1. trigonal NaCsSeF6 (No. 149), biaxial ε∥ = +1%, (0001) plane: DFT (r2SCAN) strain-induced change in total energy 0.475 meV atom⁻¹, average of the two in-plane principal stresses (tension taken as positive) 0.373 GPa
2. hafnon (HfSiO4), biaxial ε∥ = +2%, (110) plane: DFT (LDA) strain-induced change in total energy 8.530 meV atom⁻¹, average of the two in-plane principal stresses (tension taken as positive) 6.783 GPa
3. trigonal Zr3S2Se4 (No. 164), biaxial ε∥ = -2%, (0001) plane: rVV10+SOC strain-induced change in total energy 8.291 meV atom⁻¹, average of the two in-plane principal stresses (tension taken as positive) -2.659 GPa
4. half-Heusler FeTaSb (No. 216), biaxial ε∥ = +2.4%, (111) plane: r²SCAN+rVV10 strain-induced change in total energy 18.80 meV atom⁻¹, average of the two in-plane principal stresses (tension taken as positive) 7.120 GPa
5. 3R-InCuO2, +0.5% [0001] uniaxial strain: r²SCAN-L strain-induced change in total energy 0.125 meV atom⁻¹, tension-positive uniaxial stress 1.181 GPa
6. Si2S3O (C2), +3% biaxial strain in the (010) plane: DFT (r2SCAN) strain-induced change in total energy 10.16 meV atom⁻¹, average of the two in-plane principal stresses (tension taken as positive) 2.523 GPa
7. tetragonal HfAg2LiNaS4 (No. 111), biaxial ε∥ = +1%, (001) plane: DFT-PBEsol strain-induced change in total energy 1.180 meV atom⁻¹, average of the two in-plane principal stresses (tension taken as positive) 0.776 GPa
8. orthorhombic SnSiO4 (No. 65), biaxial ε∥ = +1%, (010) plane: MACE-MPA-0 (machine-learned potential) strain-induced change in total energy 4.257 meV atom⁻¹, average of the two in-plane principal stresses (tension taken as positive) 6.525 GPa
9. rock-salt InN, +3% strain along the [110] axis, no transverse cell relaxation: GFN1-xTB (tight binding) strain-induced change in total energy 8.490 meV atom⁻¹, tension-positive uniaxial stress 5.766 GPa
10. LaLuO3 (Pnma), +2% uniaxial strain along [100], other dimensions held: DFT-PBEsol strain-induced change in total energy 4.682 meV atom⁻¹, tension-positive uniaxial stress 5.159 GPa
11. orthorhombic potassium lithium tin telluride (K2Li2SnTe4) (No. 42), biaxial ε∥ = +1.2%, (001) plane: DFT-PBEsol strain-induced change in total energy 1.161 meV atom⁻¹, average of the two in-plane principal stresses (tension taken as positive) 0.494 GPa
12. rhombohedral ZnMgSSe (No. 160), biaxial ε∥ = -2.4%, (10-10) plane: optB86b-vdW+U strain-induced change in total energy 8.070 meV atom⁻¹, average of the two in-plane principal stresses (tension taken as positive) -2.312 GPa
13. orthorhombic strontium palladium platinum oxide (SrPdPt2O6) (No. 65), +4.5% equibiaxial strain in (100), other strain components zero: hybrid DFT (HSE06) strain-induced change in total energy 62.67 meV atom⁻¹, average of the two in-plane principal stresses (tension taken as positive) 16.68 GPa
14. rhombohedral MgPb3Se2Te2 (No. 160), +2% equibiaxial strain in (10-10), other strain components zero: DFT (r2SCAN) strain-induced change in total energy 6.540 meV atom⁻¹, average of the two in-plane principal stresses (tension taken as positive) 1.520 GPa
15. tetragonal Be2SSe (No. 115), biaxial ε∥ = -1%, (100) plane: DFT (r2SCAN) strain-induced change in total energy 2.130 meV atom⁻¹, average of the two in-plane principal stresses (tension taken as positive) -2.089 GPa
16. V8Au (I4/mmm), +1% biaxial strain in the (001) plane: PET-OMat-S (machine-learned potential) strain-induced change in total energy 1.949 meV atom⁻¹, average of the two in-plane principal stresses (tension taken as positive) 2.218 GPa